DFT results

Q: What does GGA-PBEsol give for InCuPd (P-6m2) (keeping the AgCuIn lattice)?
A: The density of states within about 0.4 eV of the Fermi energy is 0.359 states/eV per atom.

Q: What does HLE17 give for SrCuSeF (P4/nmm) (+1.5% biaxial strain in the (001) plane)?
A: The strong-absorption onset (α = 10 μm⁻¹) is 3.359 eV, the reflectivity R(λ = 589 nm) is 17.04 %, the refractive index at 589 nm is 2.406, the extinction coefficient at 589 nm is 0.002, the refractive index at 193 nm is 2.245 and the extinction coefficient at 193 nm is 1.178.

As measured, MoSe2 (P63/mmc) has an electron mass of 0.8 m_e (monolayer).
Task: estimate the r²SCAN+rVV10 result for MoSe2 (P-6m2) (under an applied pressure of 1 GPa).
Answer: effective mass of electrons 0.59 m_0

Q: What does GGA-PBEsol give for Sr2NiAg (P63/mmc)?
A: The minimum optical phonon frequency ω_min at the Γ point (imaginary modes negative) is 16.27 cm-1.

Task: estimate the r²SCAN+D3(BJ) result for Mg2GeO4 (Fd-3m) (under an applied pressure of 10 GPa).
Answer: effective mass of electrons 0.37 m_0

As measured, Xe (solid, Fm-3m) has a refractive index of 1.485 (at 589 nm, 80 K).
Q: What does DFT-LDA give for Xe (P6_3/mmc)?
A: The strong-absorption onset (α = 10 μm⁻¹) is 6.819 eV, the reflectivity R(λ = 589 nm) is 7.704 %, the refractive index at 589 nm is 1.768, the extinction coefficient at 589 nm is 0.000, the refractive index at 193 nm is 2.273 and the extinction coefficient at 193 nm is 0.112.

Q: What does PBEsol+DMFT give for WMnSe4 (P2/c)?
A: The maximum dynamically screened moment of a d shell in the paramagnetic state is 1.952 μB, the largest equal-time local magnetic moment of any d shell is 2.596 μB and the quasiparticle mass enhancement 1/Z is 3.550.

Q: What does r²SCAN+D3(BJ) give for C7H7BrN2O (P-1)?
A: The compression modulus is 13 GPa.

Task: estimate the SOGGA result for Bi4Ni3PdZr3 (Pm).
Answer: formation enthalpy -0.37 eV per atom

Q: What does GGA-PBEsol give for ordered Sn0.8Ge0.2Te (I4) (+1% (001) biaxial strain)?
A: The volume per atom is 30.6 Å³/atom.

Q: What does SCAN+rVV10 give for MnS5F (C2)?
A: The density of states within about 0.2 eV of the Fermi energy is 0.281 states/eV per atom, the degree of spin polarisation around E_F is 28.25 % and the maximum local spin moment is 3.934 μB.

Task: estimate the PET-OMAD-S (machine-learned potential) result for Sc4GeSe3 (Fmmm).
Answer: volume per atom 19.8 Å³/atom